formula & space group & case & theory & result \\
\hline
(11$\bar{2}$0) rhombohedral F$_{6}$KPt surface & R$\bar{3}$m & film thickness 3.8 Å & SOGGA & density of states within about 0.2 eV of the Fermi energy 1.764 states/eV per atom \\
tetragonal Cu$_{4}$LiZn$_{4}$ & I4/mmm & - & PBEsol & volume per atom 12.3 Å³/atom \\